1. monoclinic Pd2 Pt2 Rh1 in C2/m: MACE-MPA-0 (machine-learned potential) (remark: without LO-TO splitting) maximum zone-center phonon frequency (no LO-TO splitting) 189 cm⁻¹
2. monoclinic Mg1 Pb3 S4 in C2/m, (001) plane strained biaxially by +2%, remaining dimensions unchanged: rSCAN electron effective mass m* 0.28 m_0
3. rhombohedral S3 Se1 Sn5 Te1 in R3m: r2SCAN meta-GGA atomic volume 27.1 A^3/atom
4. cubic Al1 Cs2 H6 Li1 in Fm-3m: HSE06 hybrid DFT threshold energy for strong absorption (10 per micrometer) 5.127 eV, optical reflectivity at a wavelength of 589 nm 10.01 %, index of refraction at 589 nm 1.925, optical extinction coefficient at a wavelength of 589 nm 0.000, index of refraction at 193 nm 2.380, optical extinction coefficient at a wavelength of 193 nm 1.055
5. monoclinic Cu4 Sc1 Sr2 Y1 Zn4 in C2/m: PET-OMat-S (machine-learned potential) (remark: without LO-TO splitting) maximum zone-center phonon frequency (no LO-TO splitting) 201 cm⁻¹
6. monoclinic Br1 I1 Rb1 in Cm: DFT (PBEsol) theoretical density 3.628 g/cm³, mean nearest-neighbour distance 3.073 Å, cell length a 19.82 Å, lattice parameter b 6.608 Å, c 9.164 Å, conventional unit cell angle β 116.9 °
7. tetragonal Al1 Ge1 W1 in I4mm: HSE06 hybrid DFT bulk modulus B 187 GPa
8. C6H18Cr2N12 in R-3, at 4 GPa: DFT-LDA (remark: doubtful) electron effective mass m* 3.77 m_0
9. tetragonal Ba1 Fe1 La1 Nb1 O6 in I-4: WC N(E) within ~0.2 eV of E_F 0.347 states/eV per atom, spin polarisation in the vicinity of the Fermi level -100 %, maximum local spin moment 3.526 Bohr magnetons
10. Cs3TlF4 in R3m: SevenNet-l3i5 (machine-learned potential) bulk modulus B 14 GPa
11. rhombohedral In1 Sn1 Te1 in R-3m: DFT-LDA formation energy from the elements -0.17 eV atom⁻¹
12. EuI3O9 in P21/c: TASK maximum local spin moment 5.903 Bohr magnetons